Simulation summary

When spinel Co2MgO4 is calculated with r2SCAN+U+rVV10, the density is 5.21 g/cm³ and the energy above competing phases is -21 meV/atom.

We ran DFT-r2SCAN on the (20-21) surface of Co3Be4B2 (P-62m) (no spin) and found that its surface energy is 2.5 J/m2.

We ran r2SCAN+rVV10 on GeSi2As3 (Cmc21) and found that its net magnetic moment is 0.0 μB/atom.

When Ru3Ge4As3 (#229) is calculated with r2SCAN with spin-orbit coupling, the inversion energy by r2SCAN (negative if inverted) is 0.66 eV.

We ran DFT-r2SCAN on NiBe2O3 (#36) and found that its net magnetic moment is 0.0 μB/atom.

We ran DFT-r2SCAN on Be2Ni (#160) and found that its net magnetic moment is 0.0 μB/atom.

When trigonal Mg3Sb2 is calculated with DFT-r2SCAN, the formation energy is -0.5 eV/atom. When it is measured, the formation enthalpy is -68.1 kcal/mol.

We ran DFT-r2SCAN on NbDy2LiO6 (#146) (remark: 4f moments left out) and found that its net magnetic moment is 0.0 μB/atom.